formula & case & functional & remark & transition level above valence band of amorphous La2O3 (0/-1) [eV] \\
\hline
interstitial H near the a-La$_2$O$_3$/a-SiO$_2$ interface & depth of 4.0 Å in amorphous La$_2$O$_3$ from interface 1, 1 O neighbor(s) in charge state +2, 2 La neighbor(s) in charge state -1 & HISS & one site in one model; a metastable level in HSE06; the H stays a proton, with its electrons on the stack's own atoms; a charge may be bound only by the small cell; its depth differs with its charge; the same calculation in HSE06 missed its lab check & 2.85 \\